| Formula | Symmetry | System | Functional | Remark | Result |
|---|---|---|---|---|---|
| La2O3 | - | Ge migration by the vacancy mechanism, hexagonal, on La's site, paired with a vacancy of La, charge -2 | r2SCAN meta-GGA | The lowest form's or the saddle's largest moves, in the smaller cell and then in HSE06, add up to over 0.8 Å, so HSE06's value is less sure; this method missed its lab check | migration barrier (within the (0 0 1) plane) 2.04 eV |
| CoKCs₂F₆(001) surface | No. 71 | top layer F, then 2 Cs, from the bulk band edges | r2SCAN+U | - | ionization energy 6.38 eV |